DFT results

LAK on r²SCAN geometries gives an O atom (bonded to 1 In, 2 Ga and 1 Zn; to 1 In and 2 Ga without the defect; 2.90 Å from the defect) at interstitial H (charge -1; as H on metal; nearest metals In at 2.1 Å, In at 2.1 Å, Zn at 2.7 Å, Ga at 2.7 Å and In at 2.7 Å) in amorphous InGaZnO4 (remark: such values missed their lab check; a learned potential made the glass; usually not the lowest form at this charge; the sign means little, as η is near 1) a quadrupole coupling C_Q of ¹⁷O of -3.70 MHz.